Computed values

* β-Si3N4, H interstitial, ground-state configuration along the migration path: HSE (remark: not checked against measurements) P_min (q = +1, EF at VBM), lowest principal value of the elastic dipole tensor Pij (P > 0 for expansion) 1.6 eV, elastic dipole tensor, middle principal component, q = +1, EF at VBM, positive if the defect expands the lattice 4.0 eV, most positive principal value of the elastic dipole tensor for charge state +1, Fermi level pinned at the VBM (positive for an expansive defect) 4.0 eV
* polar orthorhombic (Pca21) Hf0.5Zr0.5O2 with Al on 6.25% of the cation sites and compensating vacancies on 1.56% of the O sites, (001) film at +1% biaxial strain, one quasi-random Hf15Zr15Al2O63 cell, single domain, axis 1 the long one and 3 along the polarization as counted from fluorite: LDA (remark: not checked against measurements) piezoelectric tensor component e33 -1.80 C/m², piezoelectric tensor component e31 -1.76 C/m², piezoelectric tensor component e32 -1.69 C/m², piezoelectric tensor component e15 -0.37 C/m², piezoelectric tensor component e24 0.93 C/m²
* SOCl2 precursor or gas species adsorbed on hydroxylated anatase TiO2(001), terminal OH site density 4.7/nm², coverage 0.78 × 10¹⁴ cm⁻², molecular state: r2SCAN+rVV10 (remark: the real surface's reconstruction is left out) slab deformation energy 0.02 eV, ΔE_def of the adsorbate 0.01 eV, interaction energy (E_int) of the distorted fragments, adsorbate and surface -0.60 eV, nonlocal correlation contribution to the adsorption energy (dispersion) -0.28 eV, ΔE_ZPE on adsorption 0.02 eV, maximum adsorbate vibrational wavenumber (harmonic approximation) 1222 1/cm
* amorphous Ga2O3 (a-Ga2O3), Ga atom (bonded to 4 O; 2.62 Å from the defect) at interstitial H (charge -1; as a hydroxyl; nearest metals Ga at 2.4 Å, Ga at 2.5 Å, Ga at 2.5 Å, Ga at 2.6 Å and Ga at 2.9 Å): r²SCAN (remark: not checked against measurements; a learned potential made the glass; metals trap two of the electrons, and in HSE06 such forms are almost never as stable as charge +1; without the cell's charged background, about 0.2 eV higher per unit of positive charge; with the core hole its sign may differ) Ga 1s XPS binding energy shift (initial-state approximation) referenced to the mean of all Ga sites in the defect-free film -0.08 eV, Ga 1s binding energy shift in the initial-state approximation, relative to the same atom without the defect -0.15 eV
* gas-phase reaction Nb(NtBu)Me3 → Nb(NtBu)Me2 + Me: PBE0-D3(BJ) (remark: not checked against measurements) enthalpy of bond dissociation at 298 K 299.2 kJ mol⁻¹, reaction entropy change at 298 K, 1 bar 162 J/(mol K)
* Lu/Ta co-substituted rutile TiO2 (1 Lu and 1 Ta per 8 f.u., each replacing one Ti), lowest-energy config. found, stress = 0, SG Cm, ideal rutile axes, a ≤ b: r2SCAN+rVV10 (remark: this method missed its lab check; the cell is polar, so this may be a frozen ferroelectric's response; undoped rutile TiO2 comes out much too soft) a-axis soft-mode frequency 31 1/cm, soft-mode frequency along the b axis 31 1/cm, frequency of the soft mode polarized along c 87 1/cm, proportion of the ionic dielectric response along a arising from the soft phonon 0.48, proportion of the ionic dielectric response along b arising from the soft phonon 0.48, soft-mode share of the c-axis lattice permittivity 0.40
* initially clean amorphous InGaZnO4 after adsorption of 3.4 HBr/nm², surface area of 1.16 nm² per cell: RPBE//r2SCAN+rVV10 (remark: a rebuilt layer, which a real surface needn't reach; one patch of a glass that a learned potential made) shift of the vacuum level from the unmodified surface, relative to the potential deep in the slab -0.30 eV
* hydroxylated α-Al2O3 (0001) facet with bridge-bonded OH at a surface concentration of 15.3/nm², C atom (in C6H15O3Si; bonded to 2 H, O and C; one of 3 alike) of the adsorbed product of the step O-H* + Si(OEt)4 → O-Si(OEt)3* + EtOH, adsorbed at an areal density of 0.73/nm²: r2SCAN+rVV10 (remark: the product may have lower forms) distance from C to its nearest bonded H neighbour 1.09 Å, C-H bond length (max) 1.10 Å, d(C–O) 1.43 Å, d_C-C 1.51 Å, height along the surface normal, measured from the adsorbate-free slab's topmost heavy atom 3.0 Å
* interstitial H in amorphous Ga-Zn oxide (Ga:Zn = 5:1), 174-atom sample no. 1: r²SCAN (remark: a learned potential made the glass; the activation energy is too high, to judge by measurements) percolation threshold energy for long-range hopping above the most stable site, charge state +1 1.36 eV
* amorphous In-Ga-Zn oxide (In:Ga:Zn = 1:1:4), O atom (neighbours Ga at 1.87 Å (which has 3 O), Zn at 2.02 Å (4 O), Zn at 2.03 Å (4 O), In at 2.16 Å (5 O); 2.84 Å from the defect) at an O vacancy holding one H (charge 0; as H on metal; the missing O was bonded to 1 Ga and 2 Zn; nearest metals Ga at 1.8 Å, Zn at 1.9 Å, Zn at 2.1 Å, Zn at 3.2 Å and Zn at 3.2 Å): LAK on r2SCAN geometries (remark: not checked against measurements; a learned potential made the glass; this form is never the stable one in HSE06) ¹⁷O isotropic hfcc -41.1 MHz, smallest-magnitude principal value of the ¹⁷O hyperfine tensor -32.9 MHz, principal value of A(¹⁷O) with the second-largest magnitude -33.0 MHz, principal value of A(¹⁷O) with the largest magnitude -57.3 MHz
* gaseous InH(NMe2)2, name: bis(dimethylamido)hydridoindium: ωB97M-V//ωB97X-D3(BJ) proportion of In 5p character in the extra electron's orbital in the optimised anion structure 50 %, proportion of In 5s character in the extra electron's orbital in the optimised anion structure 21 %, proportion of N 2p character in the extra electron's orbital in the optimised anion structure 13 %, proportion of H 1s character in the extra electron's orbital in the optimised anion structure 10 %, excess-electron orbital weight outside the occupied free-atom shells (relaxed anion) 4 %, r_rms (added-electron orbital, anion at its optimized geometry) 2.2 Å
* bare Rh(111), O atom (bonded to C; one of 2 alike) of intact adsorbed CoCp(CO)2, coverage 1.01 per nm²: RPBE ΔSCF on r2SCAN+rVV10 geometries (remark: not checked against measurements; at best metastable, as a reacted form is lower) core-level O 1s binding-energy shift (relative to O bonded to C in gaseous CoCp(CO)2, after adding the adsorbate-free surface's work function) -2.80 eV
* clean molybdenum (110) surface, ordered monolayer of the amine C12H27N (R-NH2 → RNH2*, R = dodecyl), surface density 4.77 molecules per nm², 1 in each cell: BEEF-vdW on rev-vdW-DF2 geometries (remark: not checked against measurements) ΔE_rxn per molecule (vs uncoated surface + gas, negative if favourable) -1.49 eV, bare-surface work function Φ0 4.79 eV
* GaN(0001), with three Cl for every four top Ga atoms, etch step *GaCl2 + *N + HF(g) + H2O(g) → *GaCl2-F + *N-H + H2O(g) (HF splitting its H-F bond over GaCl2 and N, with H2O as the proton's relay), surface area of 1.05 nm² per cell: HSE06-D3(BJ)//r2SCAN+rVV10 (remark: not checked against measurements; a higher saddle may lie on the way; other bonds change too; the polar slab has an unscreened field; the saddle covers only a later part of the step) energy barrier from the adsorbed state 2.39 eV, ETS − E_separated reactants 0.88 eV
* InP, Pt on the In site: G0W0@r2SCAN + r2SCAN+rVV10 relaxation energies (remark: spin-orbit coupling matters here, and is left out; less sure for a partly filled d or f shell; a doubtful quasiparticle; not converged with the cell's size; not checked against measurements) (0/-) acceptor level above the valence band 0.95 eV
* indium zinc oxide (amorphous, 1 In per 3 Zn), O atom (bonded to 2 In and 2 Zn; 3.42 Å from the defect) at an O vacancy (charge +2; the missing O was bonded to 2 In and 1 Zn; nearest metals In at 2.3 Å, Zn at 2.3 Å, In at 2.7 Å, Zn at 2.8 Å and Zn at 2.9 Å): r²SCAN (remark: such values missed their lab check; a learned potential made the glass) oxygen-17 quadrupolar coupling C_Q 3.50 MHz, asymmetry ηQ of the quadrupole coupling tensor 0.21